Ba$_{3}$Pd$_{7}$Pt$_{2}$ (R-3m, no. 166) / DFT (r2SCAN) / reflectivity at 450 nm 51 % / reflectivity at 550 nm 55 % / reflectivity at 633 nm 51 % / reflectivity at 650 nm 51 %
Ba$_{2}$PdZn$_{3}$ (Fmmm, no. 69) / DFT (r2SCAN) / reflectivity at 450 nm 50 % / reflectivity at 550 nm 63 % / reflectivity at 633 nm 67 % / reflectivity at 650 nm 67 %
CaScSn (P4/nmm, no. 129) / DFT (r2SCAN) / reflectivity at 450 nm 44 % / reflectivity at 550 nm 43 % / reflectivity at 633 nm 46 % / reflectivity at 650 nm 48 %
CaCoRuSi$_{2}$ (I-4m2, no. 119) / DFT (r2SCAN) / reflectivity at 450 nm 38 % / reflectivity at 550 nm 47 % / reflectivity at 633 nm 48 % / reflectivity at 650 nm 49 %
K$_{3}$Mn$_{2}$O$_{8}$ (R-3m, no. 166) / r2SCAN+U / reflectivity at 450 nm 15 % / reflectivity at 550 nm 24 % / reflectivity at 633 nm 19 % / reflectivity at 650 nm 18 %
Ca$_{5}$AuZn$_{2}$ (I4/mcm, no. 140) / DFT (r2SCAN) / reflectivity at 450 nm 71 % / reflectivity at 550 nm 69 % / reflectivity at 633 nm 69 % / reflectivity at 650 nm 70 %
Sr$_{3}$Ag$_{2}$In (P4/mmm, no. 123) / DFT (r2SCAN) / reflectivity at 450 nm 49 % / reflectivity at 550 nm 55 % / reflectivity at 633 nm 44 % / reflectivity at 650 nm 44 %
Li$_{2}$Au$_{2}$GaGe (P-6m2, no. 187) / DFT (r2SCAN) / reflectivity at 450 nm 63 % / reflectivity at 550 nm 64 % / reflectivity at 633 nm 64 % / reflectivity at 650 nm 66 %
W5Mo6Al (Immm) / DFT (r2SCAN) / reflectivity at 450 nm 53 % / reflectivity at 550 nm 57 % / reflectivity at 633 nm 59 % / reflectivity at 650 nm 59 %
ScZn$_{2}$In (Cmcm, no. 63) / DFT (r2SCAN) / reflectivity at 450 nm 56 % / reflectivity at 550 nm 62 % / reflectivity at 633 nm 60 % / reflectivity at 650 nm 60 %
LaPd$_{4}$In$_{3}$ (R-3m, no. 166) / DFT (r2SCAN) / reflectivity at 450 nm 39 % / reflectivity at 550 nm 51 % / reflectivity at 633 nm 68 % / reflectivity at 650 nm 69 %
SrAg$_{7}$Al$_{5}$ (Imm2, no. 44) / DFT (r2SCAN) / reflectivity at 450 nm 66 % / reflectivity at 550 nm 67 % / reflectivity at 633 nm 68 % / reflectivity at 650 nm 69 %
La$_{2}$Ni$_{3}$InSi$_{4}$ (P-4m2, no. 115) / DFT (r2SCAN) / reflectivity at 450 nm 48 % / reflectivity at 550 nm 47 % / reflectivity at 633 nm 47 % / reflectivity at 650 nm 47 %
Ta$_{3}$Mo (Cmmm, no. 65) / DFT (r2SCAN) / reflectivity at 450 nm 49 % / reflectivity at 550 nm 48 % / reflectivity at 633 nm 52 % / reflectivity at 650 nm 54 %
Sc2MnPdC (P4/mmm) / DFT (r2SCAN) / reflectivity at 450 nm 37 % / reflectivity at 550 nm 38 % / reflectivity at 633 nm 43 % / reflectivity at 650 nm 45 %
Sc$_{2}$MgHf (R-3m, no. 166) / DFT (r2SCAN) / reflectivity at 450 nm 57 % / reflectivity at 550 nm 55 % / reflectivity at 633 nm 58 % / reflectivity at 650 nm 58 %